Computed values

## 4H-silicon carbide (space group P6_3mc, No. 186), complex formed by the C vacancy and an interstitial H atom, 4H polytype, charge 0, spin 1/2, on the quasi-cubic site of C, about Cs symmetry, nucleus: Si with 4 C at 1.87 to 1.90 Å, 3.02 Å from the atom with the most spin, mean of 2 alike
HSE06 results
net unpaired spin inside the atomic Voronoi polyhedron: 0.012 electrons
net s-electron spin within the atom's projector augmented-wave sphere: 0.002 electrons
local p-channel spin population (PAW-sphere projection): 0.004 electrons
d-orbital spin population in the atom's PAW sphere: 0.003 electrons

## diamond cubic silicon (space group Fd-3m, No. 227), interstitial Os atom, charge 0, spin 1, about Td symmetry, nucleus: Os with 10 Si at 2.45 to 2.72 Å, part of the defect and with the most spin
HSE06 results
net unpaired spin inside the atomic Voronoi polyhedron: 0.878 electrons
net s-electron spin within the atom's projector augmented-wave sphere: 0.048 electrons
local p-channel spin population (PAW-sphere projection): 0.005 electrons
d-orbital spin population in the atom's PAW sphere: 0.837 electrons
N_f↑ − N_f↓ in the atom's PAW sphere: -0.003 electrons

## baddeleyite-type hafnium oxide, complex formed by a F-for-O substitution and the O vacancy, charge -2, spin 1/2, on the O site with 4 Hf at a mean 2.20 Å and the O site with 3 Hf at a mean 2.08 Å, about C1 symmetry, nucleus: Hf with 6 O at 2.06 to 2.32 Å, with the most spin
DD-PBE0 on HSE06 geometries results
net unpaired spin inside the atomic Voronoi polyhedron: 0.220 electrons

## β-silicon nitride (space group P6_3/m, No. 176), N interstitial, charge -2, spin 1/2, about C1 symmetry, nucleus: Si with 5 N at 1.77 to 1.86 Å, 1.79 Å from the atom with the most spin
HSE06 results
remark: this charge is never the stable one
net unpaired spin inside the atomic Voronoi polyhedron: -0.003 electrons
net s-electron spin within the atom's projector augmented-wave sphere: -0.005 electrons
local p-channel spin population (PAW-sphere projection): -0.002 electrons
d-orbital spin population in the atom's PAW sphere: 0.008 electrons

## alpha-quartz silica, complex formed by an As-for-Si substitution and a P-for-Si substitution, charge -1, spin 1/2, about C1 symmetry, nucleus: P with 4 O at 1.45 to 1.57 Å, part of the defect, 3.87 Å from the atom with the most spin
r²SCAN on HSE06 geometries results
remark: this charge is never the stable one
net unpaired spin inside the atomic Voronoi polyhedron: 0.005 electrons